Computed values

- Ba2PdZn2 (C2/m): r²SCAN states at the Fermi level per eV per atom of its element (Ba 5d) 0.85, states at the Fermi level per eV per atom of its element (Pd 4d) 0.11, states at the Fermi level per eV per atom of its element (Zn 3d) 0.005
- Ruddlesden–Popper NaSmTiO4 (P4/nmm): r²SCAN electron density of states mass 2.4 m_e, effective density of conduction states at 300 K 9.1e+19 per cm³, distance to the next conduction band 0.00 eV, hole mass 5.0 m_e, hole density of states mass 11 m_e, effective density of valence states at 300 K 8.9e+20 per cm³